Simulation summary

orthorhombic I5 Li1 Na1 Rb3 (#44) was studied in LDA (remark: doubtful: it includes the strain energy of another functional's geometry), where its mixing energy relative to Rb₃Li₂I₅ and Rb₃Na₂I₅ in the Immm structure equals 5.949 meV atom⁻¹.